Simulation summary

With GGA-PBE, we obtain for the (11-20) surface of wurtzite ZnS in P63mc (5.7 Å film) a calculated band gap of 2.9 eV. Experimentally, bulk ZnS (2H, P63mc) has a band gap of 3.91 eV (2 K, gap at Gamma). With PBE+D3(BJ), we obtain for a sheet of InGaSe2 in P3m1 (1 layer) a calculated band gap of 1.6 eV. With HSE, we obtain for a two-dimensional structure of monoclinic In4 S1 Se1 Te2 in Cm (layer count 2) a calculated band gap of 1.4 eV. With GGA-PBE, we obtain for a (001) slab of AsMo (approximately 10 Å thick, with Ta on the outermost Mo sites) a calculated band gap of 0.0 eV.